Computed values

## reaction Mo(CH3C(CH2)(CH3)N)((CH3)3CN)(N(CH3)2)2* → Mo((CH3)3CN)(N(CH3)2)2* + CH3C(CH2)(CH3)N* on Mo/Si-terminated tetragonal MoSi2(110)
harmonic transition-state theory on r2SCAN+rVV10//rev-vdW-DF2 results
remark: the same calculation in rev-vdW-DF2 missed its lab check on barriers; the barrier may be too low, as DFT didn't follow the whole path
log10 of the forward rate constant in s⁻¹ (200 °C): 7.3
log10 of the forward rate constant in s⁻¹ (300 °C): 8.4
log10 of the forward rate constant in s⁻¹ (400 °C): 9.1
log10 of the backward rate constant in s⁻¹ (300 °C, per site at unit coverages): -4.8

## fluorine-terminated bixbyite-type Y2O3(111) with a F surface density of 3.1 nm⁻², reaction Y(NMe2)3* → Y vacancy + Y(NMe2)3(g) at a top Y atom (originally bonded to 3 O and 3 F), 1.94 nm² cell
HSE06-D3(BJ)//r2SCAN+rVV10 results
remark: not checked against measurements; a state may be metastable
desorption energy of the etch product: 6.63 eV

## (111) face of bare aluminum, ordered monolayer of the carboxylic acid C19H38O2 (R-COOH → RCOO* + ½ H2, R = octadecyl), 4.84 molecules per nm², 1 per cell
optB88-vdW on rev-vdW-DF2 geometries results
remark: not checked against measurements; a thicker slab binds a little more weakly
reaction energy per molecule (from the uncoated surface and the gas, negative if favourable): -3.94 eV

## clean (111) surface of copper, C atom (in C11H10Co2O5; bonded to 2 C and 2 Co) of the adsorbed product of the step CCTBA → CO* + C11H10Co2O5* (CCTBA dissociates at its Co-C bond), coverage 1.14 per nm²
r2SCAN on r2SCAN+rVV10 geometries results
remark: the product may have lower forms
Bader charge of C (ground state): -0.24 e
Bader charge of C (with the core hole, counting its charge): -1.19 e
adsorbate's gain of Bader electrons with the core hole (which overstates the charge transfer): 0.90

## wurtzite GaN (P63mc), As on N's site next to F on N's site, charge +1, spin 1/2, about C1 symmetry, nucleus: Ga with 4 N at 1.94 to 1.96 Å, 3.15 Å from the atom with the most spin
DD-PBE0 on HSE06 geometries results
remark: this charge is never the stable one; the isotropic part lacks core polarization
isotropic ⁶⁹Ga hyperfine coupling a: 46.9 MHz
axial ⁶⁹Ga hyperfine coupling b (A∥ = a + 2b): 3.15 MHz

## (111) face of bare palladium, ordered monolayer of the thiol C8H18S (R-SH → RS* + ½ H2, R = octyl)
rev-vdW-DF2 results
remark: this kind of calculation missed its lab check; r2SCAN+rVV10's magnetism here may be an artefact
packing density with the lowest energy per molecule (out of 3.81, 4.36 and 5.09): 3.81 molecules/nm²

## α-cristobalite SiO2(101) with 4.9 single silanols per nm², C atom (in C2H6ClO3Si; bonded to 3 H and Si) of the adsorbed product of the step O-SiMe2Cl* + O3 → O-SiMeCl(OOOMe)* (earlier: SiMe2Cl2 binds at O-H and loses Cl as HCl), coverage 0.61 per nm²
PBEsol ΔSCF on r2SCAN+rVV10 geometries results
remark: not checked against measurements; the product may have lower forms
core-level C 1s binding-energy shift (relative to C bonded to 3 H and Si in gaseous SiMe2Cl2): -0.47 eV

## Ge (Fd-3m) with Zn on 1.56% of the Ge sites (6.8×10²⁰ cm⁻³), periodic array of neutral dopants, at the undoped r2SCAN lattice, no spin-orbit coupling, conduction band edge taken at L
HSE06 on r2SCAN geometries results
remark: not checked against measurements; the band edge that is followed isn't the host's outermost in this method
theoretical band gap of the undoped host: 0.734 eV

## clean In0.5Ga0.5As(110), P atom (bonded to 3 H, and to Ga of the surface) of intact adsorbed PH3, coverage 0.69 per nm²
PBEsol ΔSCF on r2SCAN+rVV10 geometries results
remark: not checked against measurements; the alloy is an ordered stand-in
core-level P 2p3/2 binding-energy shift (relative to P bonded to 3 H in gaseous PH3): -0.96 eV

## gas-phase ion-pair formation e⁻ + InH2(NMe2) → InH2⁻ + NMe2⁺ (rearranged) + e⁻
r2SCAN-D4//ωB97X-D3(BJ) results
remark: not checked against measurements
thermochemical threshold energy at 0 K: 7.15 eV

## the reaction NiCp(NO)* → Ni(cyclo[CCHCHCHCH])(NO)* + H* on Ni-terminated δ-Ni2Si(100) (axes b < a < c) precovered with 15.3 Si per nm², 1.05 nm² cell
r2SCAN+rVV10//rev-vdW-DF2 results
remark: the same calculation in rev-vdW-DF2 missed its lab check on clean surfaces' barriers; a lower path, on which other bonds change too, may exist
activation barrier from the adsorbed reactant: 2.35 eV
energy of the transition state relative to the gas-phase reactant: -0.48 eV

## gaseous Mo(PMe3), name: (trimethylphosphine)molybdenum
r2SCAN-D4//ωB97X-D3(BJ) results
remark: not checked against measurements; a ground state's spin is unsure
adiabatic electron affinity (the anion is in loosely held pieces): 0.08 eV

## perovskite-structured KNbO3, (111) film at 0% biaxial strain, space group R3m, pseudocubic axes a ≤ b ≤ c
DFT (LDA) results
remark: the same calculation in r2SCAN+rVV10 missed its lab check; functionals give different space groups; the cell is polar, so this may be a frozen ferroelectric's response; r2SCAN+rVV10 missed a lab check of how strain shifts anatase's soft mode
soft-mode frequency along a: 150 cm-1
soft-mode frequency along b: 150 cm-1
soft-mode frequency along c: 150 cm-1
soft-mode share of the ionic permittivity along a: 0.82
soft-mode share of the ionic permittivity along b: 0.14
soft-mode share of the ionic permittivity along c: 0.14

## amorphous In-Ga-Zn-O (In:Ga:Zn = 3:1:1), Zn atom (bonded to 5 O; 2.06 Å from the defect) at an O vacancy with one H 4.0 Å away (charge -1; as H on metal; the missing O was bonded to 2 In and 2 Zn; the metals nearest to the vacant site are Ga at 1.6 Å, In at 1.6 Å, Zn at 2.1 Å, Ga at 3.2 Å and Zn at 3.4 Å)
DFT-r2SCAN results
remark: not checked against measurements; a learned potential made the glass; it may ionize in a larger cell; metals trap two of the electrons, and in HSE06 such forms are almost never as stable as charge +1; without the cell's charged background, about 0.2 eV higher per unit of positive charge; with the core hole its sign may differ
initial-state Zn 1s binding-energy shift (relative to its element's mean in the defect-free film): -0.18 eV
initial-state Zn 1s binding-energy shift (relative to the same atom without the defect): -0.32 eV

## clean AlN (10-10), reaction GaCl3(g) → GaCl2* + Cl* (dissociative adsorption; GaCl2 goes to the N atom and Cl to the Al atom) at two top atoms that face each other across a trough (bare Al and bare N), 1.23 nm² cell
RPBE//r2SCAN+rVV10 results
remark: r2SCAN+rVV10 missed its lab check on barriers; other bonds change too
activation barrier (from the adsorbed state): 0.11 eV
transition-state energy (relative to the separated reactants): -2.33 eV
reverse barrier: 0.03 eV

## HCHO* dissociation to CH2* + O* on F/Mo(110) with 10.7 F atoms/nm², 1.12 nm² cell
optB88-vdW//rev-vdW-DF2 results
remark: not checked against measurements; the layer rearranges into a higher form than its reference, and a lower one may exist; the layer has a lower arrangement that the search missed
reaction energy (each species adsorbed separately): -1.40 eV

## reaction PtCl2(CO)2* → PtCl2(CO)* + CO* on Si-terminated PtSi(011) (axes b < a < c) precovered with 2.5 H per nm², 1.58 nm² cell
rev-vdW-DF2 results
remark: this method missed its lab check on clean surfaces' barriers; a lower path, on which other bonds change too, may exist; the clean surface's value is doubtful
energy of the transition state less that on the clean surface, both relative to the gas: 0.09 eV

## a-InGaZnO4 cooled at a rate of 270 × 10¹² K/s, O atom (neighbours Ga at 1.84 Å (which has 4 O), Zn at 1.97 Å (4 O), In at 2.08 Å (3 O); 2.93 Å from the defect) at an O vacancy with one H 3.5 Å away (charge -1; as H on metal; the missing O was bonded to 1 In and 3 Zn; the metals nearest to the vacant site are In at 1.6 Å, In at 1.8 Å, Zn at 2.0 Å, Zn at 3.6 Å and In at 3.9 Å)
HSE06 on r2SCAN geometries results
remark: such values missed their lab check; a learned potential made the glass; metals trap two of the electrons, and in HSE06 such forms are almost never as stable as charge +1; includes a lasting rearrangement of the glass
quadrupole coupling C_Q of ¹⁷O: 5.24 MHz
field-gradient asymmetry η: 0.52

## gaseous In(allyl)Me2⁻, doublet, anion of: (allyl)dimethylindium
ωB97X-D3(BJ) results
Hirshfeld charge on the In atom: 0.13 e
Hirshfeld charge on the allyl ligand: -0.44 e
Hirshfeld charge on each methyl ligand: -0.34 e
Hirshfeld spin population on the In atom: 0.72
Hirshfeld spin population on the allyl ligand: 0.10
Hirshfeld spin population on each methyl ligand: 0.09

## clean wurtzite ZnO(10-10), S atom (in C2H5S; bonded to C, and to Zn of the surface; accepting an H bond from O) of reacted EtSH (split into C2H5S (on Zn) and H (on O)), coverage 0.75 per nm²
HSE06 ΔSCF on r2SCAN+rVV10 geometries results
remark: not checked against measurements; other products may be lower
core-level S 2p3/2 binding-energy shift (relative to S bonded to H and C in gaseous EtSH): -2.58 eV

## B segregated to the coincidence interface between Ru(0001) and TiN(001), substituting on the most compressed Ru site, one solute atom per 1.01 nm², matched at 16:11 surface cells, rotated by 4.3°, TiN strained by 3.1% and -0.2%
DFT-r2SCAN results
remark: not checked against measurements; an idealized interface, with no sites tried inside the TiN
segregation energy from an interstitial site in bulk Ru (negative if bound): -0.13 eV

## sinoite (disilicon dinitride oxide), vacancy–vacancy complex (VO–VSi), in its lowest form at each charge
DD-r2SCAN results
remark: the spin is unsure; the supercell may bias an open shell's anisotropy; not checked against measurements
slope of the formation energy with tensile biaxial strain in the (001) plane (charge 0): -20 meV/%
slope of the formation energy with tensile strain under uniaxial stress along [100] (charge 0): 20 meV/%

## SiH3SiHSiH3 adsorbed on Br-precovered (7.9 nm⁻²) Si-terminated TaSi2(10-12), 1.53 nm² cell
RPBE//rev-vdW-DF2 results
remark: the same calculation in rev-vdW-DF2 missed its lab check on clean surfaces; the surface itself rearranges; an adsorbed state may be short-lived; the layer has a lower arrangement that the search missed; may include a further rebuilding of the surface
formation energy (against SiH4(g) and H2(g)): 1.99 eV

## Ni(iPr-amd) adsorbed on Al-terminated Ni2Al3(10-11), iPr-amd: N,N'-diisopropylacetamidinate
rev-vdW-DF2 results
shortest bond from adsorbate Ni to surface Al: 2.35 Å
shortest bond from adsorbate N to surface Al: 1.98 Å
longest C-C bond length within the adsorbate: 1.53 Å
longest C-N bond length within the adsorbate: 1.51 Å
Ni-N bond length within the adsorbate: 2.18 Å